DFT results

crystal; space group; system; functional; result
Nb4GeB2As; P-6m2; -; DFT (r2SCAN); "mean net atomic charge of Nb from Bader analysis 1.27 e; mean net atomic charge of Ge from Bader analysis -0.85 e; mean net atomic charge of B from Bader analysis -1.59 e; mean net atomic charge of As from Bader analysis -1.07 e"
Sb(SO4)2; P-3m1; -; r²SCAN+rVV10; "Re(ε) at 633 nm 4.9; absorptive part ε2 of the complex permittivity for 633 nm light 0.66"
Li2AmBr6; P-31m; -; r²SCAN+rVV10; "average atomic basin volume of lithium from Bader analysis 3.8 Å^3; average atomic basin volume of americium from Bader analysis 19.1 Å^3; average atomic basin volume of bromine from Bader analysis 37.4 Å^3"
CaThGa3; Cmcm; -; DFT (r2SCAN); "reflectance (λ = 450 nm) 53 %; reflectance (λ = 550 nm) 53 %; reflectance (λ = 633 nm) 52 %; reflectance (λ = 650 nm) 52 %"
C6H9ClN4O5; P-1; -; r²SCAN+rVV10; "distance to the convex hull 537 meV/atom; energy of cohesion 4.27 eV per atom; density 1.79 g/cm3"
La2YIr4Ge3; P-4m2; iridium-193 Mössbauer spectra; DFT (r2SCAN); mean isomer shift δ with respect to metallic iridium 0.36 mm/s
Ba2RuPtGa6; R-3m; -; DFT (r2SCAN); "lightness (L*) 76; CIELAB a* (+ red, − green) 1; b* -1; C* value in CIELAB color space 1"
Li2NiAlO4; P2/m; -; r²SCAN+U; E_form -2.26 eV per atom
C4H10Co2Cs2O12P4; P2_1/c; -; r²SCAN+rVV10; "mean net atomic charge of Cs from Bader analysis 0.91 e; mean net atomic charge of Co from Bader analysis 1.41 e; mean net atomic charge of H from Bader analysis 0.18 e; mean net atomic charge of C from Bader analysis -0.68 e; mean net atomic charge of P from Bader analysis 3.66 e; mean net atomic charge of O from Bader analysis -1.53 e"
melilite-type Eu2MnSi2O7; -; -; hybrid DFT (HSE06); computed band gap 2.14 eV
HfTa3Co2; Fmm2; -; DFT (r2SCAN); "total DOS at the Fermi energy calculated with SOC 0.85 per eV per atom; cohesive energy per atom with spin-orbit coupling (SOC) 6.48 eV per atom"
CoBe4Ga; F-43m; -; DFT (r2SCAN); "occupation n_3d per Co atom 7.9; band center ε_3d − E_VBM of occupied Co states -1.90 eV; occupation n_4s per Ga atom 0.6; band center ε_4s − E_VBM of occupied Ga states -8.53 eV; occupation n_4p per Ga atom 1.9; band center ε_4p − E_VBM of occupied Ga states -5.13 eV"
Zr3Cu2Si4; C2/m; -; DFT (r2SCAN); "ωp 2.67 eV; Fermi velocity vF (rms) 4.53 ×10⁵ m/s; ρ·λ 33.4 ×10⁻¹⁶ Ω m²; lowest free-carrier plasma energy 2.46 eV; ħω_p (max) 2.91 eV; ρ0λ along the best axis 27.7 ×10⁻¹⁶ Ω m²"
CuAu2GeTe4; I-4; -; r²SCAN+rVV10; "occupation n_3d per Cu atom 9.8; occupied Cu 3d band center relative to the Fermi level -2.67 eV; occupation n_5d per Au atom 9.7; occupied Au 5d band center relative to the Fermi level -4.15 eV; occupation n_4s per Ge atom 1.5; occupied Ge 4s band center relative to the Fermi level -9.31 eV"
YPdSi3; P2/m; -; DFT (r2SCAN); "lightness (L*) 76; CIELAB a* (+ red, − green) 1; b* 0.00; C* value in CIELAB color space 1"
CsLiSiP2; C2/m; -; hybrid DFT (HSE06); "computed smallest valence-to-conduction band separation at the same k-point 1.20 eV; computed band gap including spin-orbit coupling 1.15 eV"
SrWF6; R-3; -; r²SCAN+U; μ_W 0.96 μ_B
Ba2AsF7; C2/c; -; DFT (r2SCAN); C46 2.8 GPa
Co6AlGe; P4/mmm; -; DFT (r2SCAN); bulk modulus B0 196 GPa
La2Au3In; Fmmm; -; DFT (r2SCAN); "main component Vzz of the EFG tensor at In 21.3 ×10²¹ V/m²; In-site field-gradient asymmetry parameter 0.12; absolute value of eQV_zz/h at the indium nucleus 398 MHz; max. NQR freq. (In) 66.3 MHz"
Rb2NaScBi2; Ibam; -; r²SCAN+rVV10; "absolute value of eQV_zz/h at the sodium nucleus 1.91 MHz; max. NQR freq. (Na) 1.07 MHz; main component Vzz of the EFG tensor at Sc -1.88 ×10²¹ V/m²; Sc-site field-gradient asymmetry parameter 0.26; absolute value of eQV_zz/h at the scandium nucleus 10.0 MHz; max. NQR freq. (Sc) 2.13 MHz"
Ni2In2Ga; Immm; -; DFT (r2SCAN); "main component Vzz of the EFG tensor at Ni -3.10 ×10²¹ V/m²; Ni-site field-gradient asymmetry parameter 0.76; absolute value of eQV_zz/h at the nickel nucleus 12.2 MHz; max. NQR freq. (Ni) 6.64 MHz; main component Vzz of the EFG tensor at In 4.68 ×10²¹ V/m²; In-site field-gradient asymmetry parameter 0.98"
SrZn3; Pmmn; -; DFT (r2SCAN); "closest Zn–Zn contact distance 2.57 Å; shortest Sr–Zn distance 3.32 Å"
MnRh4Al3; I4/mmm; -; DFT (r2SCAN); "unscreened Drude plasma energy 4.28 eV; minimum unscreened ħω_p over polarizations 3.94 eV; lowest plasmon energy 19.67 eV; αs (opaque sample) 47 %; T_vis of a 10 nm film 27 %; hyperbolic bandwidth 0.00 eV"
Ca2Ru5B4; Fmmm; -; DFT (r2SCAN); "absolute value of eQV_zz/h at the boron nucleus 0.936 MHz; max. NQR freq. (B) 0.486 MHz"
Sc2HfRu3Ge3; Amm2; -; DFT (r2SCAN); "mean net atomic charge of Sc from Bader analysis 1.58 e; mean net atomic charge of Hf from Bader analysis 1.69 e; mean net atomic charge of Ru from Bader analysis -0.82 e; mean net atomic charge of Ge from Bader analysis -0.80 e"
TlPuO(AsO4); C2/c; -; r²SCAN+U; computed band gap 1.45 eV
YZn2Sn; P4/mmm; -; DFT (r2SCAN); "reflectance (λ = 450 nm) 69 %; reflectance (λ = 550 nm) 67 %; reflectance (λ = 633 nm) 65 %; reflectance (λ = 650 nm) 65 %"
CoSCl; C2/m; -; r²SCAN+rVV10; "main component Vzz of the EFG tensor at Co 1.14 ×10²¹ V/m²; Co-site field-gradient asymmetry parameter 0.98; absolute value of eQV_zz/h at the cobalt nucleus 11.5 MHz; max. NQR freq. (Co) 2.21 MHz; main component Vzz of the EFG tensor at S -5.47 ×10²¹ V/m²; S-site field-gradient asymmetry parameter 0.60"
TiCuAgZn; F-43m; -; DFT (r2SCAN); "occupation n_3d per Zn atom 10; occupied Zn 3d band center relative to the Fermi level -7.37 eV"
LaPtAuIn2; P4/nmm; -; DFT (r2SCAN); "imaginary part of the interband dielectric function at 0.5 eV 75; imaginary part of the interband dielectric function at 0.75 eV 45; imaginary part of the interband dielectric function at 1 eV 36; imaginary part of the interband dielectric function at 1.25 eV 25; imaginary part of the interband dielectric function at 1.5 eV 17; imaginary part of the interband dielectric function at 2 eV 14"
LiTaIrAl; F-43m; -; DFT (r2SCAN); cohesive energy per atom with spin-orbit coupling (SOC) 5.53 eV per atom